Simulation summary

PET-OMat-S (machine-learned potential) gives W3Ag2Ni (P4/mmm) (on the lattice of W3Ir2Ni) a VRH shear modulus G of 96.76 GPa, an isotropic Young's modulus in the Voigt–Reuss–Hill (VRH) scheme of 259.3 GPa, an elastic constant C11 of 395.9 GPa, an elastic constant C12 of 188.8 GPa, an elastic constant C13 of 226.4 GPa and an elastic constant C33 of 358.6 GPa.

DFT (PBEsol) gives CsScH2P2O8 (P21/c) (+4.5% uniaxial strain along [100]) a calculated smallest valence-to-conduction band gap at the same k-point of 4.897 eV.

vdW-DF3-opt2 predicts that Ti3NbSiC2 (Cmcm) has a density of states within about 0.4 eV of the Fermi energy of 0.426 states/eV per atom.

BEEF-vdW gives intermetallic TaCoAl5 (P4/mmm) a formation enthalpy of -0.3 eV per atom.